Computed values

tetragonal LiPbSb (space group P4/nmm) by PET-OMAD-S+D3(BJ) (machine-learned potential) => VRH shear modulus G 16.54 GPa, Hill Young's modulus E$_H$ 44.09 GPa, elastic constant C$_{11}$ 68.37 GPa, elastic constant C$_{12}$ 35.27 GPa, elastic constant C$_{13}$ 29.84 GPa, elastic constant C$_{33}$ 69.00 GPa
orthorhombic Ta$_5$Cu (space group Cmmm) by PET-OMat-S (machine-learned potential) => VRH shear modulus G 45.73 GPa, Hill Young's modulus E$_H$ 126.5 GPa, Poisson's ratio ν$_H$ in the Hill approximation 0.384, v$_L$ (polycrystal) 3.955 km s⁻¹, speed of sound (shear waves, polycrystal) 1.718 km s⁻¹, Debye temperature (elastic) 223.4 K
tetragonal B$_4$P$_2$AsSb (space group P-4m2) by GFN1-xTB (tight binding) => VRH shear modulus G 114.4 GPa, Hill Young's modulus E$_H$ 272.7 GPa, elastic constant C$_{11}$ 323.2 GPa, elastic constant C$_{12}$ 34.73 GPa, elastic constant C$_{13}$ 86.97 GPa, elastic constant C$_{33}$ 265.3 GPa
orthorhombic HfW$_2$Si$_6$ (space group C222) by PET-OMat-S (machine-learned potential) => VRH shear modulus G 120.3 GPa, Hill Young's modulus E$_H$ 296.6 GPa, Poisson's ratio ν$_H$ in the Hill approximation 0.233, v$_L$ (polycrystal) 6.137 km s⁻¹, speed of sound (shear waves, polycrystal) 3.620 km s⁻¹, Debye temperature (elastic) 491.2 K
rhombohedral Mo$_4$Pt (space group R-3m) by PET-OMat-S (machine-learned potential) => VRH shear modulus G 86.38 GPa, Hill Young's modulus E$_H$ 231.3 GPa, elastic constant C$_{11}$ 384.1 GPa, elastic constant C$_{12}$ 213.8 GPa, elastic constant C$_{13}$ 137.1 GPa, elastic constant C$_{33}$ 411.9 GPa
Nb3W3Mo3Mn2Fe (space group Imm2) by SevenNet-0 (machine-learned potential) => VRH shear modulus G 38.82 GPa, Hill Young's modulus E$_H$ 110.1 GPa, max. Γ phonon freq. (computed cell) 227.3 cm^-1, formation energy referenced to the F-43m phases of NbWMoMn and NbWMoFe -9.007 meV/atom, Poisson's ratio ν$_H$ in the Hill approximation 0.418, v$_L$ (polycrystal) 4.871 km s⁻¹
Cd4STe3 (space group C2/m) by PET-OMat-S (machine-learned potential) => VRH shear modulus G 20.78 GPa, Hill Young's modulus E$_H$ 54.04 GPa, Poisson's ratio ν$_H$ in the Hill approximation 0.300, v$_L$ (polycrystal) 3.308 km s⁻¹, speed of sound (shear waves, polycrystal) 1.768 km s⁻¹, Debye temperature (elastic) 196.0 K
rhombohedral In$_5$P$_3$AsSb (space group R3m) by PBEsol => VRH shear modulus G 26.38 GPa, Hill Young's modulus E$_H$ 68.68 GPa, elastic constant C$_{11}$ 97.32 GPa, elastic constant C$_{12}$ 40.94 GPa, elastic constant C$_{13}$ 33.77 GPa, elastic constant C$_{33}$ 108.0 GPa
rhombohedral Hg$_7$S$_6$Se (space group R3m) by PBEsol => VRH shear modulus G 15.43 GPa, Hill Young's modulus E$_H$ 42.56 GPa, elastic constant C$_{11}$ 85.15 GPa, elastic constant C$_{12}$ 48.05 GPa, elastic constant C$_{13}$ 42.77 GPa, elastic constant C$_{33}$ 91.53 GPa
rhombohedral In$_5$PBi$_2$Sb$_2$ (space group R3m) by PBEsol => VRH shear modulus G 17.32 GPa, Hill Young's modulus E$_H$ 45.68 GPa, elastic constant C$_{11}$ 67.22 GPa, elastic constant C$_{12}$ 31.75 GPa, elastic constant C$_{13}$ 26.14 GPa, elastic constant C$_{33}$ 75.16 GPa
tetragonal Cs$_2$K$_2$Mg$_4$SbP$_3$ (space group I4mm) by PET-OMat-S (machine-learned potential) => VRH shear modulus G 13.19 GPa, Hill Young's modulus E$_H$ 32.70 GPa, elastic constant C$_{11}$ 56.13 GPa, elastic constant C$_{12}$ 8.94 GPa, elastic constant C$_{13}$ 11.81 GPa, elastic constant C$_{33}$ 24.00 GPa
monoclinic Sc$_2$HfO$_5$ (space group C2/c) by PBEsol => VRH shear modulus G 76.00 GPa, Hill Young's modulus E$_H$ 199.9 GPa, Poisson's ratio ν$_H$ in the Hill approximation 0.315, v$_L$ (polycrystal) 6.897 km s⁻¹, speed of sound (shear waves, polycrystal) 3.582 km s⁻¹
trigonal AlPSnS (space group P3m1) by LDA => VRH shear modulus G 21.42 GPa, Hill Young's modulus E$_H$ 53.14 GPa, elastic constant C$_{11}$ 112.0 GPa, elastic constant C$_{12}$ 29.28 GPa, elastic constant C$_{13}$ 18.82 GPa
NaLiCdTiO4 (space group I-4) by SevenNet-l3i5+D3(BJ) (machine-learned potential) => VRH shear modulus G 22.41 GPa, Hill Young's modulus E$_H$ 60.62 GPa, elastic constant C$_{11}$ 104.2 GPa, elastic constant C$_{12}$ 57.06 GPa, elastic constant C$_{13}$ 62.42 GPa, elastic constant C$_{33}$ 67.04 GPa
Ca2V2O7 (space group C2/m) by PET-MAD-S 1.6+D3(BJ) (machine-learned potential) => VRH shear modulus G 30.43 GPa, Hill Young's modulus E$_H$ 80.79 GPa, Poisson's ratio ν$_H$ in the Hill approximation 0.327, v$_L$ (polycrystal) 6.231 km s⁻¹, speed of sound (shear waves, polycrystal) 3.157 km s⁻¹, Debye temperature (elastic) 431.7 K
CuHg2BSe4 (space group I-4) by PBEsol => VRH shear modulus G 24.26 GPa, Hill Young's modulus E$_H$ 65.18 GPa, elastic constant C$_{11}$ 94.07 GPa, elastic constant C$_{12}$ 60.04 GPa, elastic constant C$_{13}$ 59.12 GPa, elastic constant C$_{33}$ 81.45 GPa